Computed values

interstitial H near the interface of Si3N4 on GaN(1-100) (1.3 Å into the amorphous Si3N4 from interface 2, bonded to 1 N at charge +1, bonded to 1 Si at charge -1) was studied in HSE (remark: one site in one model), where its net spin moment (charge state -1) equals 0.00 μB, its length of the H atom's shortest bond, to Si (charge state -1) equals 1.499 Å and its intrinsic atomic orbital (IAO) charge of the H atom (charge state -1) equals -0.19 e.

a Ga DB (N_3 back-bonds) with added Cl near the SiO₂/GaN(11̄00) interface (distance from interface 1 into the GaN: 0.6 Å) was studied in HSE (remark: one site in one model; the passivant also bonds to other atoms; its depth differs with its charge), where its net spin moment (charge state +2) equals 0.00 μB, its length of the Cl atom's shortest bond, to O (charge state +2) equals 1.649 Å and its intrinsic atomic orbital (IAO) charge of the Cl atom (charge state +2) equals 0.43 e.

Within HSE, interstitial H near the interface of SiO2 on Si(001) under 1.5% biaxial compression (1.4 Å into the amorphous SiO2 from interface 1, bonded to 1 Si at charge +1, bonded to 1 O at charge -1) (remark: one site in one model) is found to have a net spin moment (charge state +1) of 0.00 μB, a length of the H atom's shortest bond, to Si (charge state +1) of 1.464 Å and an intrinsic atomic orbital (IAO) charge of the H atom (charge state +1) of -0.10 e.

Within HSE, P_Si + H near the 4H-SiC/SiO₂ interface (polar faces) (interface 1 (SiO₂ on the silicon face, (0001), of 4H-SiC), 3.2 Å into the 4H-SiC) (remark: one site in one model) is found to have a net spin moment (charge state +1) of 1 μB and a largest Hirshfeld spin of one atom, on P (charge state +1) of 0.37 μB.

Within HSE, gallium vacancy in the vicinity of the interface between a pseudomorphic Al₀.₂₅Ga₀.₇₅N layer and GaN(0001) (4.2 Å inside GaN from its N-polar (0001̄) interface with Al₀.₂₅Ga₀.₇₅N (interface 2), bonded to 4 N) (remark: one site in one model) is found to have a net spin moment (charge state -1) of 2 μB, a shortest distance across the vacancy, N-N (charge state -1) of 3.42 Å and a largest Hirshfeld spin of one atom, on N (charge state -1) of 0.74 μB.

interstitial O near the interface of SiO₂ on the polar faces of Al₀.₂₅Ga₀.₇₅N (0.5 Å into the amorphous SiO2 from interface 2, the N face, (000-1), of Al0.25Ga0.75N against SiO2, bonded to 2 Si at charge 0, bonded to 1 Ga + 1 Si at charge -2) was studied in HSE (remark: one site in one model; its depth differs with its charge), where its net spin moment (charge state -2) equals 0.00 μB, its length of the O atom's shortest bond, to Si (charge state -2) equals 1.615 Å and its intrinsic atomic orbital (IAO) charge of the O atom (charge state -2) equals -0.89 e.

the V_O + 2H defect close to the β-Ga₂O₃(2̄01)/amorphous SiO₂ interface (interface 1, 1.0 Å deep in β-Ga₂O₃) was studied in HSE (remark: one site in one model; the passivant doesn't stay bonded at the defect; the defect moves or rebonds away from this site; its depth differs with its charge), where its net spin moment (charge state +3) equals 1 μB and its largest Hirshfeld spin of one atom, on Ga (charge state +3) equals 0.57 μB.

Within HSE, an O vacancy near the a-Al₂O₃/c-In₂O₃(001) (bixbyite) interface (bixbyite In₂O₃, d = 4.8 Å from interface 2, 4 In neighbours) (remark: one site in one model) is found to have a net spin moment (charge state +1) of 1 μB, a shortest distance across the vacancy, In-In (charge state +1) of 3.53 Å and a largest Hirshfeld spin of one atom, on In (charge state +1) of 0.25 μB.